Calculated properties

MnZnF4 (Pnc2), neutral Mn interstitial, 24-atom cell by PBEsol+DMFT (remark: not the ground state) -> maximum dynamically screened moment of a d shell in the paramagnetic state 4.923 μ_B, largest instantaneous d-electron local moment 4.931 μ_B
tin(II) sulfide (P21/m), selenium substitutional on sulfur (Se_S), 1 in 16 by rVV10 -> ΔE_sub 0.34 eV
NbW3SSe7 (Pm), neutral selenium antisite on the tungsten site (Se_W) (site 2 of 3), 24-atom cell by HISS -> density of electronic states g(E) within roughly 0.4 eV on either side of the Fermi level 0.332 states/eV per atom
RbSr2TaO5 (Immm) by PBEsol -> Debye temperature derived from elastic moduli 393.3 K
Mn3Fe4 (R3), nickel substitutional on iron (Ni_Fe) (site 2 of 2), 1 in 20 by r²SCAN (remark: doubtful: the cells may be in different spin or electronic states, so their differences needn't come from the stated change) -> density of electronic states g(E) within roughly 0.4 eV on either side of the Fermi level 0.741 states/eV per atom, electron spin polarization in an energy window around E_F -39.35 %, net spin magnetic moment per cell 82.65 μ_B, highest spin moment of any atom 3.731 μ_B
wurtzite-derived Zn3WN4, gold substitutional on zinc (Au_Zn) (site 2 of 2), 1 in 12 by PBEsol -> net spin magnetic moment per cell 0.998 μ_B, highest spin moment of any atom 0.221 μ_B
CuAu-ordered Ga2AsSb (P-4m2), neutral As-on-Ga antisite, 32-atom cell, from the pure elements by r²SCAN -> E_form 1.78 eV
scheelite-type YVO4 (I41/a), Sc substituting for V, 1 in 4 by r²SCAN -> net spin magnetic moment per cell 2 μ_B, highest spin moment of any atom 0.632 μ_B